[DFT-r2SCAN] a-In–Ga–Zn–O with cation ratio In:Ga:Zn = 4:1:1, In atom (with a share of the trapped electrons; neighbours O at 2.11, 2.23, 2.27 and 2.32 Å; nearest metal Zn at 2.53 Å; 2.53 Å from the defect) at interstitial H (charge -1; as a hydroxyl; nearest metals Zn at 2.3 Å, In at 2.5 Å, In at 2.6 Å, In at 2.6 Å and In at 2.8 Å) (remark: such values missed their lab check, which had only other elements; a learned potential made the glass; it may ionize in a larger cell; metals trap two of the electrons, and in HSE06 such forms are almost never as stable as charge +1): QCC C_Q for In-115 = -320 MHz, quadrupolar asymmetry parameter ηQ = 0.17
[LAK on r2SCAN geometries] amorphous InGaZnO4 (cooled at 3 K/ps), In atom (bonded to 5 O at 2.08 to 2.18 Å), defect-free, quenched sample 8 (remark: such values missed their lab check, which had only other elements; a learned potential made the glass): QCC C_Q for In-115 = 215 MHz